r2SCAN run on monoclinic Bi2 Ir1 Mg8 [No. 12] finished: mean atoms-in-molecules (AIM) basin volume for Mg = 8.9 Å³, mean atoms-in-molecules (AIM) basin volume for Ir = 67.8 Å³, mean atoms-in-molecules (AIM) basin volume for Bi = 55.8 Å³
r2SCAN run on orthorhombic Pr2 Pt3 Si5 [No. 72] finished: number of electrons in occupied 5d states per Pr atom = 2.4, praseodymium 5d band centre (filled states only, Fermi level at zero) = -3.24 eV, number of electrons in occupied 5d states per Pt atom = 8.9, platinum 5d band centre (filled states only, Fermi level at zero) = -4.78 eV, number of electrons in occupied 3p states per Si atom = 2.8, silicon 3p band centre (filled states only, Fermi level at zero) = -4.37 eV